DFT results

Calculations on an O atom (bonded to 1 In, 1 Ga and 1 Zn; 3.01 Å from the defect) at an O vacancy holding one H (charge -1; as H on metal; the missing O was bonded to 1 In, 1 Ga and 1 Zn; nearest metals Zn at 1.9 Å, In at 2.2 Å, Ga at 2.4 Å, Ga at 3.0 Å and Ga at 3.4 Å) in amorphous In-Ga-Zn oxide (In:Ga:Zn = 2:1:1) with HSE06 on r2SCAN geometries (remark: such values missed their lab check; a learned potential made the glass; metals trap two of the electrons, and in HSE06 such forms are almost never as stable as charge +1; includes a lasting rearrangement of the glass) yield a ¹⁷O quadrupole coupling C_Q (eQV_zz/h) of 4.19 MHz.

Calculations on an O atom (bonded to 2 In, 1 Ga and 1 Zn; to 2 In and 1 Ga without the defect; 2.60 Å from the defect) at interstitial H (charge -1; as H on metal; nearest metals Ga at 1.7 Å, Zn at 1.8 Å, Ga at 2.9 Å, Zn at 2.9 Å and Ga at 3.2 Å) in amorphous-phase InGaZnO4 with HSE06 on r2SCAN geometries (remark: such values missed their lab check; a learned potential made the glass; usually not the lowest form at this charge) yield a ¹⁷O quadrupole coupling C_Q (eQV_zz/h) of 3.47 MHz.

Calculations on an O atom (bonded to 1 In, 1 Ga and 1 Zn; 2.72 Å from the defect) at an O vacancy holding two H (charge +2; as one H on metal and a hydroxyl; the missing O was bonded to 1 In, 2 Ga and 1 Zn; nearest metals Zn at 1.8 Å, In at 2.0 Å, Ga at 2.4 Å, Ga at 2.8 Å and Ga at 3.2 Å) in amorphous multicomponent oxide with In, Ga and Zn cations in a mole ratio of 1:2:1 with HSE06 on r2SCAN geometries (remark: such values missed their lab check; a learned potential made the glass; includes a lasting rearrangement of the glass) yield a ¹⁷O quadrupole coupling C_Q (eQV_zz/h) of 5.38 MHz.

Calculations on an O atom (bonded to 1 In and 3 Zn; 3.48 Å from the defect) at an O vacancy (charge 0; the missing O was bonded to 4 Zn; nearest metals Zn at 1.5 Å, Zn at 1.8 Å, Zn at 1.9 Å, Zn at 3.2 Å and Zn at 3.3 Å) in amorphous multicomponent oxide with In, Ga and Zn cations in a mole ratio of 1:1:4 with DFT-r2SCAN (remark: such values missed their lab check; a learned potential made the glass) yield a ¹⁷O quadrupole coupling C_Q (eQV_zz/h) of 3.12 MHz and a quadrupole asymmetry parameter η of 0.39.

Calculations on an O atom (bonded to 3 In and 1 Zn; 3.45 Å from the defect) at interstitial H (charge +1; as a hydroxyl; nearest metals In at 2.6 Å, In at 2.6 Å, In at 2.7 Å, In at 3.1 Å and In at 3.3 Å) in amorphous multicomponent oxide with In, Ga and Zn cations in a mole ratio of 3:1:2 with LAK on r2SCAN geometries (remark: such values missed their lab check; a learned potential made the glass) yield a ¹⁷O quadrupole coupling C_Q (eQV_zz/h) of 0.67 MHz.

With LAK on r2SCAN geometries, we obtain for an O atom (bonded to 1 In and 3 Zn; 3.44 Å from the defect) at an O vacancy (charge +2; the missing O was bonded to 1 In, 1 Ga and 2 Zn; nearest metals Zn at 2.4 Å, Zn at 2.4 Å, Ga at 2.6 Å, Zn at 3.3 Å and Ga at 3.4 Å) in amorphous multicomponent oxide with In, Ga and Zn cations in a mole ratio of 1:1:2 (remark: such values missed their lab check; a learned potential made the glass; includes a lasting rearrangement of the glass) a ¹⁷O quadrupole coupling C_Q (eQV_zz/h) of -2.70 MHz.

With LAK on r2SCAN geometries, we obtain for an O atom (bonded to 3 In and 1 Zn; 3.58 Å from the defect) at interstitial H (charge -1; as a hydroxyl; nearest metals In at 2.6 Å, In at 2.8 Å, Zn at 2.8 Å, In at 2.9 Å and Zn at 3.0 Å) in amorphous In-Ga-Zn oxide (In:Ga:Zn = 4:2:3) (remark: such values missed their lab check; a learned potential made the glass; it may ionize in a larger cell; metals trap two of the electrons, and in HSE06 such forms are almost never as stable as charge +1) a ¹⁷O quadrupole coupling C_Q (eQV_zz/h) of 0.93 MHz.

With DFT-r2SCAN, we obtain for an O atom (bonded to 1 In and 2 Zn; 3.73 Å from the defect) at an O vacancy holding one H (charge -1; as H on metal; the missing O was bonded to 1 In, 1 Ga and 1 Zn; nearest metals Ga at 1.8 Å, Zn at 2.0 Å, In at 2.5 Å, Zn at 3.0 Å and Zn at 3.3 Å) in amorphous multicomponent oxide with In, Ga and Zn cations in a mole ratio of 2:1:2 (remark: such values missed their lab check; a learned potential made the glass; it may ionize in a larger cell; metals trap two of the electrons, and in HSE06 such forms are almost never as stable as charge +1; includes a lasting rearrangement of the glass) a ¹⁷O quadrupole coupling C_Q (eQV_zz/h) of 4.24 MHz and a quadrupole asymmetry parameter η of 0.66.

Calculations on an O atom (bonded to 2 Ga and 1 Zn at 1.83 to 1.95 Å) in amorphous multicomponent oxide with In, Ga and Zn cations in a mole ratio of 1:3:2 (defect-free quenched configuration #2) with r2SCAN with semicore states (remark: such values missed their lab check; a learned potential made the glass) yield a ¹⁷O quadrupole coupling C_Q (eQV_zz/h) of 5.09 MHz.

With r2SCAN with semicore states, we obtain for an O atom (bonded to 3 In at 2.07 to 2.13 Å) (the lower in coupling of 2 such) in amorphous-phase In2O3 (defect-free quenched configuration #2) (remark: such values missed their lab check; a learned potential made the glass) a ¹⁷O quadrupole coupling C_Q (eQV_zz/h) of 4.72 MHz.

With HSE06 on r2SCAN geometries, we obtain for an O atom (bonded to 2 Ga; 3.69 Å from the defect) at interstitial H (charge -1; as a hydroxyl; nearest metals Ga at 2.4 Å, Ga at 2.5 Å, Ga at 2.5 Å, Ga at 2.6 Å and Ga at 2.7 Å) in amorphous-phase Ga2O3 (remark: such values missed their lab check; a learned potential made the glass; metals trap two of the electrons, and in HSE06 such forms are almost never as stable as charge +1; includes a lasting rearrangement of the glass) a ¹⁷O quadrupole coupling C_Q (eQV_zz/h) of 4.97 MHz.

With HSE06 on r2SCAN geometries, we obtain for an O atom (bonded to 1 In and 2 Ga; to 2 In and 2 Ga without the defect; 2.98 Å from the defect) at interstitial H (charge -1; as a hydroxyl; nearest metals In at 2.7 Å, In at 2.7 Å, In at 2.7 Å, Ga at 2.8 Å and In at 3.2 Å) in amorphous oxide of In and Ga in the atomic ratio 3:1 (remark: such values missed their lab check; a learned potential made the glass; metals trap two of the electrons, and in HSE06 such forms are almost never as stable as charge +1; includes a lasting rearrangement of the glass) a ¹⁷O quadrupole coupling C_Q (eQV_zz/h) of 4.06 MHz.